DFT results

formula & symmetry & method & shear modulus μ [GPa] & Young's modulus (Y) [GPa] \\
\hline
Pt4AlGe3 & Pm & r2SCAN meta-GGA & 68 & 179 \\